- CdSnWO6 (P42nm), neutral cadmium vacancy, 36-atom supercell: HSE06 (remark: doubtful: the run may have ended in a false, metastable or unconverged electronic or spin state) calculated maximum gap around the Fermi energy 1.888 eV, calculated gap between the highest occupied and lowest unoccupied levels 0.000 eV
- RhGaSb (110) surface (F-43m), 8.6 Å thick layer: GGA-PBEsol work function Φ 4.66 eV